{"formula": "Rb3CePu2Se6", "sg": "C2/m, no. 12", "xc": "r2SCAN+rVV10", "magnetic moment on the cerium atom [μ_B]": 1.03, "magnetic moment on the plutonium atom [μ_B]": 4.83}